First-principles data

Calculations on (dimethylamino)trimethylsilane adsorbed on bare C54 TiSi₂(001) surface (1.57 nm² cell) with RPBE//r2SCAN+rVV10 (remark: not checked against measurements; includes a rearrangement of the surface; the slab has a lower form) yield a molecular adsorption energy (negative if bound) of 0.46 eV. With scalar-relativistic r2SCAN, we obtain for an isolated neutral He–Tl atom pair (lowest electronic state found, spin-unrestricted) a net number of unpaired electrons at 0.8 Å of 1, a net number of unpaired electrons at 0.9 Å of 1, a net number of unpaired electrons at 1 Å of 1, a net number of unpaired electrons at 1.1 Å of 1, a net number of unpaired electrons at 1.2 Å of 1 and a net number of unpaired electrons at 1.3 Å of 1. With a collision-limit estimate on PBE0-D3(BJ), we obtain for the gas-phase reaction AlMe → Al + Me (remark: not checked against measurements) a log10 of the upper limit to the high-pressure-limit rate constant (s⁻¹) at 200 °C of -15.8, a log10 of the upper limit to the high-pressure-limit rate constant (s⁻¹) at 300 °C of -10.2 and a log10 of the upper limit to the high-pressure-limit rate constant (s⁻¹) at 400 °C of -6.3. Calculations on gaseous ZrMe(OMe) (name: methoxo(methyl)zirconium) with ωB97M-V//ωB97X-D3(BJ) (remark: not checked against measurements) yield an anion VDE of 0.72 eV. With HSE06, we obtain for interstitial H in h-BN (space group P63/mmc) (remark: the host's gap may be too narrow) a (+/-) transition level above the valence band of 3.08 eV and a (+/-) transition level below the conduction band of 2.44 eV. With ωB97M-V/SMD//B3LYP-D4, we obtain for the aqueous cleavage of the Ge-O bond of GeH2(SiH3)-OH (a cluster model of SiGe) by HF (3 further explicit waters, etchant at 1 mol/L, associative path) (remark: this method missed its lab check; no saddle was found, so a constrained structure stands in for it) an electronic energy of the second transition state (Ge–O bond breaking) with respect to the isolated reactants of -36.1 kJ/mol. Calculations on the gas-phase dissociation SbCl2(OEt)⁺ → SbCl2 + OEt⁺ (rearranged) with ωB97M-V//ωB97X-D3(BJ) (remark: not checked against measurements; the ion is at best metastable) yield a reaction energy for dissociation at 0 K of -0.33 eV. Calculations on a C atom (in C7H11HfN; bonded to 3 H and N; one of 2 alike) of the adsorbed product of the step O-H* + O-Hf(C5H5)(NMe2)2* → (O)2Hf(C5H5)(NMe2)* + HNMe2 (earlier: HfCp(NMe2)3 binds at O-H and loses NMe2 as HNMe2) on a-SiO₂ with OH coverage of 4.1 nm⁻² (coverage 0.69 per nm²) with r2SCAN+rVV10 (remark: one small patch, and a learned potential made the glass; the surface is metastable, as it has a lower form; the product may have lower forms) yield a shortest C-H bond distance of 1.09 Å, a maximum C–H bond length of 1.10 Å, an internuclear distance of the carbon-nitrogen bond of 1.46 Å and a height above the topmost non-hydrogen atom of the adsorbate-free surface of 2.2 Å. Calculations on an O atom (bonded to 5 Zn at 1.90 to 2.29 Å) in amorphous InZnO_x (In/Zn = 1/5) (defect-free, quenched sample 2) with HSE06 on r2SCAN geometries (remark: such values missed their lab check; a learned potential made the glass) yield a nuclear quadrupole coupling constant C_Q of ¹⁷O of 1.39 MHz. With r2SCAN, we obtain for Cuᵢ in cubic O₃Y₂ (remark: the guest may have taken a host atom's site; this charge state isn't settled) a dNN(Cu–O) at q = -2 of 2.06 Å. With r2SCAN, we obtain for a vacancy of O next to a vacancy of O in beta-Ga2O3 (space group C2/m) (on the O site with 3 Ga neighbours at a mean 1.91 Å and the O site with 3 Ga neighbours at a mean 1.87 Å, net spin 1 μB at charge +3 and 0 μB at charge +2, in a metastable form at charge +3) (remark: one charge is never the lowest (negative U); the pair isn't bound at some charges; one charge would lose its carrier to a band; the host also self-traps holes; such barriers missed their lab check, and real ones can be far lower) a classical hole trapping barrier from configuration-coordinate potential energy curves, defect charge +2 before capture of 0.31 eV. Calculations on an In atom (bonded to 5 O; 3.14 Å from the defect) at an O vacancy holding one H (charge +1; as H on metal; the missing O was bonded to 2 In and 2 Zn; nearest metals Zn at 1.8 Å, In at 2.1 Å, In at 2.3 Å, Zn at 2.5 Å and In at 3.1 Å) in amorphous In-Ga-Zn oxide (In:Ga:Zn = 1:1:2) with r2SCAN (remark: such values missed their lab check, which had only other elements; a learned potential made the glass) yield a C_Q(¹¹⁵In) of -187 MHz and a η (EFG) of 0.49. With HSE06-D3(BJ)//r2SCAN+rVV10, we obtain for the etch step (*Ge)(*GeH)(*Si)SiF + HF(g) + H2O(g) → (*Ge)(*Si)SiF2 + *GeH2 + H2O(g) (HF breaking the Si-Ge dimer bond, with H2O as the proton's relay) on Si₀.₅Ge₀.₅(100)-(2×1), with one H on each dimer atom (at a site where one Si atom starts bonded to F at 1.61, Si at 2.36, Ge at 2.39, Ge at 2.45 Å, 1.22 nm² cell) (remark: not checked against measurements; one random arrangement of the alloy) a ΔEco-ads of the two molecules prior to reaction (negative means binding) of -0.79 eV, a reaction energy from the separated reactants to the separated products of -1.34 eV, an energy of the adsorbed product state with respect to the separated reactants of -1.53 eV and an E_des(product) of 0.19 eV. Calculations on IrF₆ on Ir(111) with 7.8 preadsorbed Si atoms per nm² (1.03 nm² cell) with RPBE//rev-vdW-DF2 (remark: the same calculation in rev-vdW-DF2 missed its lab check on clean surfaces; the surface itself rearranges; an adsorbed state may be short-lived; it may split as it lands; it binds differently on the clean surface) yield a ΔE_ads relative to the clean surface (positive = weaker adsorption) of -2.29 eV. With DD-RSH-CAM, we obtain for Mo_Y in trigonal FOY a highest stable defect charge state of 3 e. With HSE06 ΔSCF on r2SCAN+rVV10 geometries, we obtain for a surface Si atom (bonded to 3 Si, and to C of the adsorbate; 1.9 Å below the adsorbate-free surface's top heavy atom) beside reacted AlEt3 (split into C4H10AlCl (with Cl from the slab, with no bond to the surface) and C2H5 (on Si)) on silicon (100) surface in the 2×1 reconstruction with one chlorine atom bonded to each dimer atom (coverage 0.85 per nm²) (remark: its lab check passed, but had no case like this; other products may be lower) an EB(Si 2p3/2) (adsorbate-free surface E_vac = 0, calibrated to one experimental line) of 105.05 eV and a Si 2p3/2 chemical shift referenced to the substrate's own Si 2p3/2 line of -0.02 eV.